{"compound": "low-density a-InGaZnO4 (ρ = 5.24 g/cm³)", "system": "Ga atom (bonded to 4 O; 3.40 Å from the defect) at an O vacancy holding one H (charge -1; as H on metal; the missing O was bonded to 2 In and 2 Zn; nearest metals In at 1.7 Å, Zn at 1.8 Å, In at 2.1 Å, Zn at 2.3 Å and Ga at 3.4 Å)", "method": "HSE06 on r2SCAN geometries", "remark": "such values missed their lab check; a learned potential made the glass; it may ionize in a larger cell; metals trap two of the electrons, and in HSE06 such forms are almost never as stable as charge +1", "C_Q (e²qQ/h) of ⁷¹Ga [MHz]": 24.8}